Compound & Symmetry & Theory & Formation energy [eV/atom] \\
\hline
hexagonal TlScSe$_2$ & #194 & GGA-PBEsol & -1.24 \\